Computed values

crystal; symmetry; theory; result
CoCrN2; I-42d; DFT (r2SCAN); "d ln M/d ln V 1.13; bulk modulus B 193 GPa"
Ca3FeCl8; C222; r²SCAN+U+rVV10; "effective hole mass along the crystallographic c axis 6.1 m0; mh* (∥ a) 11 m0"
Ca2Pd4ZnSb3; P-4m2; DFT (r2SCAN); "average atomic basin volume of calcium from Bader analysis 14.9 Å³; average atomic basin volume of palladium from Bader analysis 22.6 Å³; average atomic basin volume of zinc from Bader analysis 16.2 Å³; average atomic basin volume of antimony from Bader analysis 25.9 Å³"
Sc4RuGa3; Pmm2; DFT (r2SCAN); "principal EFG component Vzz at the Ru site -4.29 ×10²¹ V/m²; EFG asymmetry parameter η at the Ru site 0.08; Ru quadrupolar coupling constant CQ (absolute value) 47.7 MHz; frequency of the uppermost Ru NQR line 14.3 MHz"
Ca8CuGa2; C2/m; DFT (r2SCAN); "450 nm reflectance 55 %; 550 nm reflectance 53 %; 633 nm reflectance 55 %; 650 nm reflectance 56 %"
K2Pb2Te2Se; C2/m; DFT (r2SCAN); r2SCAN band gap without spin-orbit coupling 0.93 eV
SrLaAuO3; Cmcm; DFT (r2SCAN); computed bandgap 2.53 eV
La3Ir2Cu2Si4; Immm; DFT (r2SCAN); "average atomic basin volume of lanthanum from Bader analysis 21.3 Å³; average atomic basin volume of iridium from Bader analysis 21.5 Å³; average atomic basin volume of copper from Bader analysis 18.1 Å³; average atomic basin volume of silicon from Bader analysis 17.6 Å³"
LaPd8Bi2; Immm; DFT (r2SCAN); "ε1 at 633 nm -7.4; optical dielectric constant (imaginary part, 633 nm) 19"
YVSbO6; Cc; r²SCAN+U; "principal EFG component Vzz at the Sb site -6.86 ×10²¹ V/m²; EFG asymmetry parameter η at the Sb site 0.68; Sb quadrupolar coupling constant CQ (absolute value) 90.0 MHz; frequency of the uppermost Sb NQR line 25.1 MHz"
Ta2MnAl3; R-3m; DFT (r2SCAN); heat of formation -0.36 eV/atom
HfVP; Pnma; DFT (r2SCAN); bulk elastic modulus 195 GPa